First-principles data

Task: estimate the HSE06 hybrid DFT result for an O vacancy near the amorphous SiO2/β-Ga2O3(-201) interface (3.0 Å into the β-Ga2O3 from interface 2, at a site bonded to 4 Ga, Fermi level at the VBM of β-Ga2O3, against O2 molecules) (remark: one site in one model; includes a wider rearrangement of the stack; not converged with the cell's size; not checked against measurements).
Answer: E_f (q = +2) -1.78 eV

Q: What does r2SCAN meta-GGA give for TaC (Fm-3m) ([110] tensile deformation with full transverse and shear relaxation) (remark: past the first instability in r2SCAN)?
A: The strain energy at 25% tensile strain is 646.2 meV atom⁻¹, the strain energy at 27.5% tensile strain is 737.3 meV atom⁻¹, the strain energy at 30% tensile strain is 830.1 meV atom⁻¹, the strain energy at 32.5% tensile strain is 924.7 meV atom⁻¹, the strain energy at 35% tensile strain is 1020.2 meV atom⁻¹ and the strain energy at 37.5% tensile strain is 1115.8 meV atom⁻¹.

Q: What does r²SCAN+rVV10 give for the band of the rock of CH3 bonded to Si (the higher in wavenumber of 2 such; 3 modes per cell) at the reacting site after the step SiMe3(NMe2) → SiMe3* + NMe2* on pristine Cu(110) (1.1 nm² per periodic cell) (remark: such values missed their lab check in r2SCAN+rVV10; the product may have lower forms)?
A: The ν̃_harm of the band's lowest-wavenumber component is 819 cm^-1 and the highest harmonic frequency in the band is 853 cm^-1.

Task: estimate the PBEsol on HSE06 geometries result for the N_O-Mg_Al associate in alpha-Al2O3 (R-3c) (charge -1, spin 1/2, about C1 symmetry, nucleus: N with 3 Al at 1.86 to 1.96 Å and 1 Mg at 2.18 Å, part of the defect and with the most spin).
Answer: ¹⁴N isotropic hyperfine coupling constant 16.0 MHz, dipolar hyperfine coupling T of ¹⁴N (A∥ = A_iso + 2T) 35.9 MHz, quadrupolar coupling constant C_Q for nitrogen-14 5.85 MHz and N↑ − N↓ in the atom's Voronoi cell 0.776 electrons

Task: estimate the harmonic transition-state theory on rev-vdW-DF2 result for the reaction SiH2F* → SiH2* + F* on Si-terminated ZrSi2(021) (axes c < a < b) (remark: this method missed its lab check on barriers).
Answer: log10 of the forward rate constant in s⁻¹ at 200 °C 4.9, log10 of the forward rate constant in s⁻¹ at 300 °C 6.2, log10 of the forward rate constant in s⁻¹ at 400 °C 7.1 and log10 of the backward rate constant in site⁻¹ s⁻¹ at 300 °C and unit coverages 5.0

Q: What does r²SCAN molecular dynamics give for one impact of a neutral 15 eV Ar atom on bare MgO(100) (incident along the normal, aimed at a point 0.1 Å from the highest atom, which is O, on a line that passes 0.09 Å from O at the top and 0.10 Å from Mg 2.1 Å below the top, slab at 0 K, depths below the host's highest atom, negative above it) (remark: one trajectory, not a mean)?
A: The distance of the incident particle from the nearest target atom 76.3 fs into the simulation is 2.67 Å, the distance of the incident particle from the nearest target atom 94.1 fs into the simulation is 2.65 Å, the distance of the incident particle from the nearest target atom 109.1 fs into the simulation is 2.87 Å, the distance of the incident particle from the nearest target atom 124.1 fs into the simulation is 3.34 Å and the distance of the incident particle from the nearest target atom 139.1 fs into the simulation is 3.98 Å.

Q: What does PBE0-D3(BJ)/SMD//B3LYP-D4 give for the aqueous-phase reaction between HF and Sn(OH)3(OSiF3) forming SiF4 and Sn(OH)4 (pure water as a continuum only, non-dissociated solutes at 1 mol/L) (remark: checked against only a few measurements; the continuum hydrates HF too weakly)?
A: The free-energy change ΔG from reactants to products at 25 °C is -10.0 kJ mol⁻¹.

Task: estimate the TASK on r²SCAN geometries result for Na-doped CdTe (F-43m, 2.3×10²⁰ cm⁻³, 1.56% of Cd sites substituted) (neutral dopants in a periodic supercell, lattice constants fixed at the undoped r2SCAN+rVV10 values, without SOC) (remark: not checked against measurements).
Answer: rigid-band Fermi energy measured downward from the valence band edge of the dopant-free host at matched hole density 0.081 eV and rigid-band DOS at E_F of the host at the same p-type carrier concentration 4.3e+21 per eV per cm³